Calculated properties

Calculations on a free-standing (010) film of 6 cation layers cut from polar orthorhombic (Pca21) HfO2 (polar axis c, 2×1 cell, bare, doped with 2 Y for Hf and 1 O vacancy per 53 Å² cell, dopants in the outermost cation layer at the face with the higher vacuum level before doping) with LDA on r2SCAN+rVV10 geometries (remark: the same calculation in r2SCAN+rVV10 missed its lab check; includes the doped film's leaving its phase with the dopants in the middle) yield an Y segregation energy relative to the slab centre (negative if favourable) of 0.190 eV per Y.
Calculations on a free-standing (101) film of 6 cation layers cut from tetragonal (P42/nmc) ZrO2 (indexed on a 3.6 × 3.6 × 5.2 Å cell, with 2 H2O taken up on each face, doped with 2 Y for Zr and 1 O vacancy per 45 Å² cell, dopants in the second cation layer) with LDA on r2SCAN+rVV10 geometries (remark: the same calculation in r2SCAN+rVV10 missed its lab check; includes a lasting rearrangement of the host) yield an Y segregation energy relative to the slab centre (negative if favourable) of -0.307 eV per Y.